First-principles data

bare m-HfO2(001) surface, surface Hf atom (bonded to 6 O and H; 1.2 Å below the adsorbate-free surface's top heavy atom) beside intact adsorbed Si2H6, coverage 0.95 per nm²
functional: r2SCAN+rVV10
remark: the surface is metastable, as it has a lower form; at best metastable, as a reacted form is lower; a bond of the surface opens
distance from Hf to its nearest bonded O neighbour: 1.99 angstrom
maximum Hf–O bond length: 2.28 angstrom
Hf-H bond distance: 2.19 angstrom